r2SCAN+U run on NiCr7O12 (space group R3c) finished: resistivity times mean free path along worst axis = 147 ×10⁻¹⁶ Ω m², spin polarisation of current = 32 %
r2SCAN+rVV10 run on CuInSe2 (space group P3m1) finished: resistivity times mean free path along worst axis = 335 ×10⁻¹⁶ Ω m²
DFT-r2SCAN run on Pt2Cu3Zn3 (space group Pmmm) finished: resistivity times mean free path along worst axis = 12.5 ×10⁻¹⁶ Ω m²
DFT-r2SCAN run on Ag2TiV2Se6 (space group C2/m) finished: resistivity times mean free path along worst axis = 243 ×10⁻¹⁶ Ω m², spin polarisation of current = 59 %
DFT-r2SCAN run on CaRh2In (space group P4/mmm) finished: resistivity times mean free path along worst axis = 15.0 ×10⁻¹⁶ Ω m²
DFT-r2SCAN run on Mn5S6 (space group C2/m) finished: resistivity times mean free path along worst axis = 55.8 ×10⁻¹⁶ Ω m²
DFT-r2SCAN run on La4Mg7Ge6 (space group C2/m) finished: resistivity times mean free path along worst axis = 89.0 ×10⁻¹⁶ Ω m², spin polarisation of current = -7 %
DFT-r2SCAN run on Ni7ZnAs2 (space group I4/mmm) finished: resistivity times mean free path along worst axis = 15.2 ×10⁻¹⁶ Ω m²